VAl$_{12}$ (Im$\bar{3}$), neutral $\mathrm{Al_{i}}$, 52-atom cell, Al-rich growth conditions
functional: LAK
remark: doubtful: it includes the strain energy of another functional's geometry
formation energy E$_{f}$: 1.66 eV

CdHg$_{3}$Se$_{3}$Te (R3m), neutral $\mathrm{Te_{Cd}}$, 32-atom supercell, referenced to the pure elements
functional: LDA
remark: doubtful: it includes the strain energy of another functional's geometry
formation energy E$_{f}$: 2.17 eV

Mg$_{3}$ZnGa$_{4}$ (P$\bar{1}$), neutral $\mathrm{Ga_{Mg}}$ (12-fold site), 32-atom supercell, referenced to the pure elements
functional: PET-MAD-S 1.6 (machine-learned potential)
formation energy E$_{f}$: 0.11 eV

Nb$_{6}$RuIn (Pm$\bar{3}$), neutral $\mathrm{Nb_{Ru}}$, 32-atom supercell, referenced to the pure elements
functional: SevenNet-l3i5 (machine-learned potential)
formation energy E$_{f}$: 0.65 eV

Hf$_{3}$Ti$_{2}$C$_{2}$N$_{3}$ (Imm2), neutral $\mathrm{V_{C}}$ (next to 2 Hf and 4 Ti), 50-atom supercell, referenced to the pure elements
functional: r²SCAN
formation energy E$_{f}$: 1.39 eV

Au$_{3}$Ag$_{3}$In$_{2}$ (P3m1), neutral $\mathrm{V_{In}}$ (next to 3 Ag and 6 In), 32-atom supercell, referenced to the pure elements
functional: r²SCAN
formation energy E$_{f}$: -0.27 eV

Ag5Cu3 (Cm), neutral Ag vacancy (site 2 of 4), 32-atom cell, Cu-rich
functional: PBEsol
formation energy E$_{f}$: 1.17 eV

CdHg$_{5}$Te$_{6}$ (P1), neutral $\mathrm{H_{i}}$, 24-atom supercell, referenced to the pure elements
functional: rVV10
remark: doubtful: it includes the strain energy of another functional's geometry
formation energy E$_{f}$: 1.35 eV

AgSn$_{2}$TeSe$_{3}$ (R$\bar{3}$m), neutral $\mathrm{N_{i}}$, 28-atom supercell, referenced to the pure elements
functional: r2SCAN+SOC
remark: doubtful: it includes the strain energy of another functional's geometry
formation energy E$_{f}$: 1.61 eV

ScZnCrO4 (Imma), neutral Sc-on-Zn antisite, 28-atom cell, from the pure elements
functional: PBEsol
formation energy E$_{f}$: -2.98 eV

InGa$_{5}$AlSb$_{7}$ (Cm), neutral $\mathrm{V_{Ga}}$ (site 5 of 5), 42-atom supercell, referenced to the pure elements
functional: LDA
remark: doubtful: it includes the strain energy of another functional's geometry
formation energy E$_{f}$: 2.35 eV

Cs2IrF6 (Fm-3m), neutral F interstitial, 36-atom cell, from the pure elements
functional: LDA
remark: doubtful: it includes the strain energy of another functional's geometry
formation energy E$_{f}$: -0.58 eV